compound & case & functional & result \\
\hline
silyl-transfer reaction B(CH₃)₃ + SiH₄ → CH₃B(CH₃)SiH₃ + CH₄ in the gas phase & - & ωB97X-D3(BJ) & length of the new boron–silicon bond in the first reaction product 2.03 Å; Mayer bond order between the newly bonded B and Si atoms in the first product 0.97; Hirshfeld charge of B in the first product 0.11 e; length of the new hydrogen–carbon bond in the second reaction product 1.10 Å; Mayer bond order of the new H-C bond in the second product 1.00 \\
gaseous B(SiH3)3 & - & PBE0-D3(BJ) & B-Si bond distance, center to ligand 1.998 Å; IAO charge on the central B -0.46 e; Bader partial charge on the B centre -1.71 e \\
gaseous B(SiH3)2⁺ & singlet, cation of: bis(silyl)boron & ωB97X-D3(BJ) & distance between the central B atom and a coordinating Si atom 2.030 Å; Si-B-Si bond angle 180 deg \\
silyl-transfer reaction BCl₃ + Si₂Cl₆ → BCl₂SiCl₃ + SiCl₄ in the gas phase & - & ωB97X-D3(BJ) & length of the new boron–silicon bond in the first reaction product 2.01 Å; Mayer bond order between the newly bonded B and Si atoms in the first product 0.90; Hirshfeld charge of B in the first product 0.06 e; length of the new silicon–chlorine bond in the second reaction product 2.02 Å; Mayer bond order of the new Si-Cl bond in the second product 1.25; Hirshfeld atomic charge of Si in the second reaction product 0.34 e \\